Computed values

## Br₈KLi₂Os (No. 2)
r2SCAN+rVV10 results
electron effective mass: 18.00 m_e

## BrClCs₄F₂ (No. 10)
r2SCAN+rVV10 results
electron effective mass: 0.42 m_e

## TlEr2Cu3S5 (Cmcm)
DFT-r2SCAN results
electron effective mass: 1.10 m_e

## O₈W₂Zr (No. 164)
r2SCAN+rVV10 results
electron effective mass: 0.91 m_e